Task: estimate the PET-OMat-S (machine-learned potential) result for an Ag-on-Zn substitution (site 5 of 5) in Mg2Zn5O7 in R3m, No. 160 (substitution level 1/15).
Answer: substitution energy E_sub 3.58 eV

Q: What does MACE-MPA-0 (machine-learned potential) give for a C-on-N substitution (next to 3 Al and 1 Ga) in GaAlNP in Pm, No. 6 (substitution level 1/8)?
A: The substitution energy E_sub is 2.00 eV.

Q: What does PBE+D3(BJ) give for a S-on-Te substitution (site 3 of 3) in ordered BiTe0.5Se0.5 in P3m1, No. 156 (substitution level 1/9)?
A: The substitution energy E_sub is -0.29 eV.

Q: What does DFT-r2SCAN give for a Mg-on-Zn substitution in Cd3ZnS2Se2 in P3m1, No. 156 (substitution level 1/4)?
A: The substitution energy E_sub is -1.62 eV.

Task: estimate the PET-OMAD-S (machine-learned potential) result for Br substituting for Se in CdZnSSe in P3m1 (1 in 9).
Answer: substitution energy E_sub -0.01 eV

Q: What does DFT-PBE give for a Sc-on-Ti substitution (site 1 of 2) in Ti2Si3C5 in P3m1, No. 156 (substitution level 1/6)?
A: The substitution energy E_sub is 1.34 eV.

Q: What does SCAN give for a Bi-on-Nb substitution in niobium(II) oxide in Pm-3m, No. 221 (substitution level 1/12) (remark: doubtful: it includes the strain energy of another functional's geometry)?
A: The substitution energy E_sub is 4.61 eV.

Q: What does DFT-PBE give for a P-on-C substitution in HfZr2CN2 in P-3m1, No. 164 (substitution level 1/4) (remark: doubtful: it includes the strain energy of another functional's geometry)?
A: The substitution energy E_sub is 1.30 eV.

Q: What does DFT-PBEsol give for Al substituting for Hg in HgZnSe2 in R3m (under -1% of biaxial strain in the (0001) plane ({111} on the underlying cubic axes), 1 in 7) (remark: doubtful)?
A: The substitution energy E_sub is -0.90 eV.

Task: estimate the MACE-MPA-0 (machine-learned potential) result for a Mo-on-Re substitution in TaRe2 in I4/mmm, No. 139 (substitution level 1/18).
Answer: substitution energy E_sub -0.37 eV

Q: What does DFT-PBE give for a Zn-on-Ag substitution (next to 4 Br and 2 Cl) in ordered AgBr0.75Cl0.25 in Pm-3m, No. 221 (substitution level 1/16) (remark: doubtful)?
A: The substitution energy E_sub is 0.19 eV.

Q: What does MACE-MPA-0 (machine-learned potential) give for a Bi-on-Te substitution (site 1 of 4) in SnGe4SeTe4 in Cm, No. 8 (substitution level 1/12)?
A: The substitution energy E_sub is 0.90 eV.